Calculated properties

| Compound | Symmetry | System | Theory | Energy of formation [eV per atom] | expt. |
|---|---|---|---|---|---|
| Bi2PdHf2 | I4/mmm | - | r²SCAN | -0.32 | - |
| BeAlB | F-43m | - | r2SCAN+rVV10 | -0.09 | - |
| YSrSi4N7 | P63mc | - | r²SCAN | -1.47 | - |
| BiNaGe2Cl14 | P-31c | - | vdW-DF-cx | -1.02 | - |
| YGaI | P-3m1 | - | r2SCAN+rVV10 | -1.23 | - |
| sodium hexachlorohafnate (Na2HfCl6) | R-3 | - | r2SCAN+rVV10 | -2.19 | Na2HfCl6 (phase not stated): formation enthalpy -1857 kJ/mol (298 K) |
| PdRb2Te2 | Immm | - | r2SCAN+rVV10 | -0.94 | - |
| Pt3CdO6 | Cmmm | - | r²SCAN | -0.84 | - |
| fcc copper | - | - | r²SCAN | 0.00 | - |
| AlLiSi2O6 | C2/c | - | r²SCAN | -3.03 | formation enthalpy -730.1 kcal/mol (α spodumene, 298 K) |
| NaBaNiF7 | P-1 | no spin | r2SCAN+U | -2.71 | - |
| tin(II) chloride fluoride (SnClF) | P4/nmm | - | r²SCAN | -1.74 | - |
| TlLa2 | P63/mmc | - | GGA-PBE | -0.29 | - |
| NiNdGe | Pnma | - | r²SCAN | -0.72 | - |
| GaInS3 | P-1 | - | r²SCAN | -0.78 | - |
| NiNdSb2 | P4/nmm | - | r²SCAN | -0.80 | - |
| Ru2MoZrAs2 | P21/m | - | r²SCAN | -0.57 | - |
| GaInAu | F-43m | - | r2SCAN+rVV10 | -0.22 | - |
| Co4FeMnGe2 | P4/mmm | - | r²SCAN | -0.26 | - |
| IrSc3 | Pm-3m | - | GGA-PBE | -0.38 | - |
| BiPd2 | I4/mmm | - | r²SCAN | -0.23 | - |
| YRb3As2 | Ibam | - | r2SCAN+rVV10 | -0.86 | - |
| AlPt2Li | Fm-3m | - | GGA-PBE | -0.94 | - |
| AlK3S3 | C2/m | - | r²SCAN | -1.50 | - |